Crystal  Space group  System  Method  Remark  Result
polar orthorhombic (Pca21) HfO2 with La on 12.5% of the cation sites and compensating vacancies on 3.12% of the O sites  -  (001) film at 0% biaxial strain, one quasi-random Hf28La4O62 cell, lowest unconstrained path found for polarization reversal in 32 formula units  r2SCAN+rVV10  -  volume per cation site (at the transition state) 34.69 Å³; calculated band gap (at the transition state) 3.71 eV
aqueous-phase Si–C scission by HF in the SiF₃-CH₂Si(OH)₃ cluster model of SiC or SiCO  -  3 additional explicit H₂O, etchant at 1 mol L⁻¹, associative reaction path  ωB97M-V/SMD//B3LYP-D4  this method missed its lab check  Gibbs energy of the reactant complex relative to the separated reactants (25 °C) 21.9 kJ/mol; Gibbs energy of the first transition state relative to the separated reactants (Si-F forms and H transfer, 25 °C) 32.8 kJ/mol; Gibbs energy of the intermediate relative to the separated reactants (adduct, 25 °C) 13.4 kJ/mol; Gibbs energy of the second transition state relative to the separated reactants (Si-O forms, Si-C breaks and H transfer, 25 °C) 134.4 kJ/mol; Gibbs energy of the product complex relative to the separated reactants (25 °C) -76.9 kJ/mol
non-crystalline ZrO₂ layer over a non-crystalline Al₂O₃ underlayer  -  O atom (bonded to 4 Zr at 2.06 to 2.38 Å; 3.3 Å from the defect's centre; 2.6 Å into the amorphous ZrO2 from the interface) at interstitial H (charge +1; 2.4 Å into the amorphous ZrO2 from the interface) in a stack  PBEsol ΔSCF on HSE06 geometries  atoms' shifts narrowly missed their lab check; one small model of the interface  core-level O 1s binding-energy shift (relative to the mean line inside the amorphous ZrO2 without the defect) 0.85 eV; initial-state part of the O 1s shift (relative to the mean line inside the amorphous ZrO2 without the defect) 0.74 eV; final-state (screening) part of the O 1s shift (relative to the mean line inside the amorphous ZrO2 without the defect) 0.11 eV
abstraction reaction W(CH₃)₆ + H → W(CH₂)(CH₃)₅ + H₂ in the gas phase  -  -  PW6B95-D3(BJ)//ωB97X-D3(BJ)  the same calculation in ωB97M-V missed its lab check on transition metals' reaction enthalpies; a species has a lower, rearranged form  reaction enthalpy at 298 K -30.5 kJ/mol
second transition state in the aqueous cleavage of the Si-O bond of SiF3-OHf(OH)3 (a cluster model of a silicate of Hf) by OH⁻  -  3 further explicit waters, etchant at 1 mol/L, associative path; at this point: 2 H transfers  B3LYP-D4/C-PCM  -  Si-O distance (bond to the leaving group) 1.653 Å; magnitude of the imaginary frequency 953 cm-1
Pd diffusion along the Ru(0001)/Ti-terminated TiN(111) coincidence interface  -  16:13 coincidence cell, rotation angle 13.9°, TiN strained by 0.3% and 0.3%  DFT-PBEsol  the same calculation in r2SCAN missed its lab check; an idealized interface  activation energy including any defect formation (along [2-1-10]) 4.17 eV; activation energy including any defect formation (along [01-10]) 4.17 eV; activation energy in the easiest direction minus the bulk's -1.12 eV; activation energy in the easiest direction minus the bulk's, plus the segregation energy -1.73 eV
AlN(10-10), with one NH2 on each top Al and one H on each top N  -  band of the bend of NH bonded to three Al (mixed with the Mo-O stretch of O bonded to Mo; the lower in wavenumber of 2 such; one mode per cell) at the reacting site after the step N-H* + MoO2Cl2 → N-MoO2Cl* + HCl, 0.9 nm² cell  rev-vdW-DF2  the product may have lower forms  harmonic wavenumber 955 cm-1
AlP (F-43m) with C on 6.25% of the Al sites (1.5×10²¹ cm⁻³)  -  periodic array of neutral dopants, at the undoped r2SCAN lattice, no spin-orbit coupling  LAK on r2SCAN geometries  not checked against measurements  shift on doping of the lowest level into which the conduction band edge splits (majority spin) -0.044 eV; spectral weight of the lowest level into which the conduction band edge splits (majority spin) 90 %; shift on doping of the second-lowest level into which the conduction band edge splits (majority spin) 1.443 eV; spectral weight of the second-lowest level into which the conduction band edge splits (majority spin) 8 %
gas-phase electron–WF₅(OH) collision process yielding the WF₄(OH)⁺ fragment ion, a neutral F atom and 2 free electrons  -  -  CCSD(T)//ωB97X-D3(BJ)  not checked against measurements  thermochemical threshold energy at 0 K 13.34 eV
fluorinated anatase TiO₂(101) surface bearing 10.3 F per nm²  -  reaction TiH3* + F* → Ti vacancy + TiH3F(g) at a top Ti atom (originally bonded to 4 O and 2 F), 1.16 nm² slab cell  HSE06-D3(BJ)//r2SCAN+rVV10  not checked against measurements; a state may be metastable  desorption energy of the etch product 4.14 eV
SrO-terminated SrVO₃(001) top electrode / P4mm PbTiO₃(001) / SrO-terminated SrRuO₃(001) bottom electrode stack in short circuit  -  17 cation planes thick, ending in TiO2, cubic perovskite SrRuO3 and cubic perovskite SrVO3 strained to fit the film, abrupt single-domain model, polarized away from the top interface  LDA on r2SCAN+rVV10 geometries  not checked against measurements; carriers spilled into the film in r2SCAN+rVV10, so barriers and fields reflect a pinned band edge, not the interface  out-of-plane electric field in the film (negative if it opposes the polarization) -3.2 MV/cm
β-silicon nitride  P6₃/m, No. 176  Pb-on-Si substitution, charge -1, spin 1/2, about Cs symmetry, nucleus: N with 2 Si at 1.66 Å and 1 Pb at 2.12 Å, 2.12 Å from the atom with the most spin  hybrid DFT (HSE06)  this charge is never the stable one  isotropic ¹⁴N hyperfine coupling a 54.1 MHz; axial ¹⁴N hyperfine coupling b (A∥ = a + 2b) 5.61 MHz; quadrupole coupling eQVzz/h of ¹⁴N -2.10 MHz; field-gradient asymmetry η 0.08; net spin on the atom (in its Voronoi cell) 0.113 electrons; net s spin on the atom (in its PAW sphere) 0.018 electrons